DFT results

r2SCAN meta-GGA run on Sc2Rh6C [Fm-3m] finished: mean Bader basin volume V_Bader of Sc = 9.6 Å^3, mean Bader basin volume V_Bader of Rh = 16.5 Å^3, mean Bader basin volume V_Bader of C = 6.9 Å^3
r2SCAN meta-GGA run on SrAu4In6 [I-42m] finished: mean Bader basin volume V_Bader of Sr = 20.0 Å^3, mean Bader basin volume V_Bader of Au = 28.3 Å^3, mean Bader basin volume V_Bader of In = 24.2 Å^3
r2SCAN meta-GGA run on SrCu2Au4 [I4/mmm] finished: mean Bader basin volume V_Bader of Sr = 16.2 Å^3, mean Bader basin volume V_Bader of Cu = 13.2 Å^3, mean Bader basin volume V_Bader of Au = 21.6 Å^3
r2SCAN meta-GGA run on Hf4ZnC2Sb [P-6m2] finished: mean Bader basin volume V_Bader of Hf = 13.8 Å^3, mean Bader basin volume V_Bader of Zn = 23.7 Å^3, mean Bader basin volume V_Bader of C = 14.2 Å^3, mean Bader basin volume V_Bader of Sb = 26.8 Å^3
r2SCAN meta-GGA run on thiospinel CuTi2S4 finished: mean Bader basin volume V_Bader of Cu = 13.2 Å^3, mean Bader basin volume V_Bader of Ti = 9.2 Å^3, mean Bader basin volume V_Bader of S = 23.2 Å^3
r2SCAN meta-GGA run on CuAuGa [I4mm] finished: mean Bader basin volume V_Bader of Cu = 12.1 Å^3, mean Bader basin volume V_Bader of Au = 19.8 Å^3, mean Bader basin volume V_Bader of Ga = 13.0 Å^3
r2SCAN meta-GGA run on Ca2TiO4 [P21/c] finished: mean Bader basin volume V_Bader of Ca = 12.0 Å^3, mean Bader basin volume V_Bader of Ti = 8.2 Å^3, mean Bader basin volume V_Bader of O = 15.6 Å^3
r2SCAN meta-GGA run on NbNi5Ga4 [P4/mmm] finished: mean Bader basin volume V_Bader of Nb = 14.4 Å^3, mean Bader basin volume V_Bader of Ni = 12.4 Å^3, mean Bader basin volume V_Bader of Ga = 11.8 Å^3
r2SCAN meta-GGA run on Mg6Cu2In [Immm] finished: mean Bader basin volume V_Bader of Mg = 8.8 Å^3, mean Bader basin volume V_Bader of Cu = 37.3 Å^3, mean Bader basin volume V_Bader of In = 50.2 Å^3
r2SCAN meta-GGA run on ordered LaIn1.5Ga0.5 [Fmmm] finished: mean Bader basin volume V_Bader of La = 26.0 Å^3, mean Bader basin volume V_Bader of In = 30.5 Å^3, mean Bader basin volume V_Bader of Ga = 26.1 Å^3
r2SCAN meta-GGA run on Na2AmS3 [C2/m] finished: mean Bader basin volume V_Bader of Na = 9.4 Å^3, mean Bader basin volume V_Bader of Am = 18.8 Å^3, mean Bader basin volume V_Bader of S = 33.4 Å^3
r2SCAN+U run on FeV(PO4)2 [P1] finished: mean Bader basin volume V_Bader of Fe = 9.8 Å^3, mean Bader basin volume V_Bader of V = 7.1 Å^3, mean Bader basin volume V_Bader of P = 2.8 Å^3, mean Bader basin volume V_Bader of O = 15.0 Å^3
r2SCAN+rVV10 run on La7PtCl12 [R-3] finished: mean Bader basin volume V_Bader of La = 23.5 Å^3, mean Bader basin volume V_Bader of Pt = 36.9 Å^3, mean Bader basin volume V_Bader of Cl = 34.8 Å^3
r2SCAN meta-GGA run on Mg2Pd5Zn5 [C2/m] finished: mean Bader basin volume V_Bader of Mg = 5.7 Å^3, mean Bader basin volume V_Bader of Pd = 19.8 Å^3, mean Bader basin volume V_Bader of Zn = 13.3 Å^3
r2SCAN meta-GGA run on Ta2NbFe8Ga [P3m1] finished: mean Bader basin volume V_Bader of Ta = 15.3 Å^3, mean Bader basin volume V_Bader of Nb = 14.3 Å^3, mean Bader basin volume V_Bader of Fe = 12.5 Å^3, mean Bader basin volume V_Bader of Ga = 14.4 Å^3
r2SCAN meta-GGA run on Cs3PtO4 [I4/mmm] finished: mean Bader basin volume V_Bader of Cs = 33.2 Å^3, mean Bader basin volume V_Bader of Pt = 20.2 Å^3, mean Bader basin volume V_Bader of O = 16.2 Å^3
r2SCAN meta-GGA run on Y3Mg3Ni2 [C2/m] finished: mean Bader basin volume V_Bader of Y = 20.9 Å^3, mean Bader basin volume V_Bader of Mg = 21.4 Å^3, mean Bader basin volume V_Bader of Ni = 28.2 Å^3
r2SCAN meta-GGA run on Ti3Pt4As4 [I-42m] finished: mean Bader basin volume V_Bader of Ti = 10.1 Å^3, mean Bader basin volume V_Bader of Pt = 23.4 Å^3, mean Bader basin volume V_Bader of As = 21.0 Å^3
r2SCAN meta-GGA run on CuAu4Al [Cmmm] finished: mean Bader basin volume V_Bader of Cu = 11.8 Å^3, mean Bader basin volume V_Bader of Au = 21.3 Å^3, mean Bader basin volume V_Bader of Al = 6.0 Å^3
r2SCAN meta-GGA run on BiCoSe [Pmn21] finished: mean Bader basin volume V_Bader of Bi = 24.6 Å^3, mean Bader basin volume V_Bader of Co = 12.4 Å^3, mean Bader basin volume V_Bader of Se = 22.9 Å^3
r2SCAN meta-GGA run on NaAgMoO4 [Pnma] finished: mean Bader basin volume V_Bader of Na = 8.3 Å^3, mean Bader basin volume V_Bader of Ag = 19.4 Å^3, mean Bader basin volume V_Bader of Mo = 10.7 Å^3, mean Bader basin volume V_Bader of O = 15.9 Å^3
r2SCAN+rVV10 run on Cs2TlGeCl5 [Cmc21] finished: mean Bader basin volume V_Bader of Cs = 36.9 Å^3, mean Bader basin volume V_Bader of Tl = 33.3 Å^3, mean Bader basin volume V_Bader of Ge = 19.8 Å^3, mean Bader basin volume V_Bader of Cl = 32.9 Å^3
r2SCAN meta-GGA run on LiMgPS4 [I-4] finished: mean Bader basin volume V_Bader of Li = 3.7 Å^3, mean Bader basin volume V_Bader of Mg = 6.6 Å^3, mean Bader basin volume V_Bader of P = 10.2 Å^3, mean Bader basin volume V_Bader of S = 34.4 Å^3
r2SCAN meta-GGA run on Sc3Zr3In2 [Pmmm] finished: mean Bader basin volume V_Bader of Sc = 14.3 Å^3, mean Bader basin volume V_Bader of Zr = 24.0 Å^3, mean Bader basin volume V_Bader of In = 33.4 Å^3
r2SCAN meta-GGA run on Pt2ZrGa [Cmcm] finished: mean Bader basin volume V_Bader of Pt = 21.0 Å^3, mean Bader basin volume V_Bader of Zr = 13.0 Å^3, mean Bader basin volume V_Bader of Ga = 11.9 Å^3
r2SCAN+rVV10 run on Y3Se4 [I4/mmm] finished: mean Bader basin volume V_Bader of Y = 15.4 Å^3, mean Bader basin volume V_Bader of Se = 34.6 Å^3
r2SCAN+U+rVV10 run on Ga2TiF6 [P-3m1] finished: mean Bader basin volume V_Bader of Ga = 23.1 Å^3, mean Bader basin volume V_Bader of Ti = 6.5 Å^3, mean Bader basin volume V_Bader of F = 15.4 Å^3
r2SCAN meta-GGA run on Hf2ZrN [Cmmm] finished: mean Bader basin volume V_Bader of Hf = 20.4 Å^3, mean Bader basin volume V_Bader of Zr = 17.8 Å^3, mean Bader basin volume V_Bader of N = 12.1 Å^3
r2SCAN+rVV10 run on Pb2Br3Cl [P3m1] finished: mean Bader basin volume V_Bader of Pb = 25.3 Å^3, mean Bader basin volume V_Bader of Br = 39.3 Å^3, mean Bader basin volume V_Bader of Cl = 33.2 Å^3
r2SCAN meta-GGA run on BaCaGa [P4/nmm] finished: mean Bader basin volume V_Bader of Ba = 36.2 Å^3, mean Bader basin volume V_Bader of Ca = 17.9 Å^3, mean Bader basin volume V_Bader of Ga = 55.9 Å^3
r2SCAN+U run on U2O(PO4)2 [Cmce] finished: mean Bader basin volume V_Bader of U = 17.1 Å^3, mean Bader basin volume V_Bader of P = 2.8 Å^3, mean Bader basin volume V_Bader of O = 17.1 Å^3
r2SCAN meta-GGA run on Nb5Mo4Co [P4/mmm] finished: mean Bader basin volume V_Bader of Nb = 15.0 Å^3, mean Bader basin volume V_Bader of Mo = 18.2 Å^3, mean Bader basin volume V_Bader of Co = 15.4 Å^3